Computed values

Crystal & Symmetry & Functional & Quadrupole coupling size (Ge) [MHz] & Highest NQR line (Ge) [MHz] \\
\hline
MnGeO₄ & Cmmm, #65 & r2SCAN+U & 16.5 & 2.68 \\